bare Mo(110), surface Mo atom (bonded to 10 Mo, and to 2 C and W of the adsorbate; level with the adsorbate-free surface's top heavy atom) beside the adsorbed product of the step W(CO)5* → W(CO)4* + CO* (earlier: W(CO)6 dissociates at its bond to CO), coverage 0.89 per nm²; r2SCAN on r2SCAN+rVV10 geometries (remark: the product may have lower forms); initial-state Bader charge of Mo (no core hole): 0.38 e; final-state partial charge on Mo from Bader analysis, including the charge of the core hole: -0.11 e